First-principles data

Task: estimate the r2SCAN+rVV10 result for Sr2N (strontium subnitride) (#166).
Answer: formation energy -0.72 eV per atom